Simulation summary

Task: estimate the DFT (r2SCAN) result for a random alloy of Mn₀.₇₃₃Ga₀.₂₆₇Ni [Pm3̄m] (remark: The cell didn't keep the structure that is given, since it was strained by 5%, so its values are those of a distorted form).
Answer: mean abs. μ_spin in Mn spheres 3.73 μ_B and mean abs. μ_spin in Ni spheres 0.78 μ_B

Task: estimate the DFT (r2SCAN) result for a random alloy of Ti₁.₅Zr₁.₅Si [P4₂/n].
Answer: mean abs. μ_spin in Ti spheres 0.41 μ_B and mean abs. μ_spin in Zr spheres 0.08 μ_B

Task: estimate the DFT (r2SCAN) result for a random alloy of LaY0.75Pd0.25O3 [Pnma].
Answer: mean abs. μ_spin in Pd spheres 0.28 μ_B

Q: What does r2SCAN+rVV10 give for a random alloy of Sn₀.₆₁₉W₀.₃₈₁S₂ [P3̄m1]?
A: The mean abs. μ_spin in W spheres is 0.26 μ_B.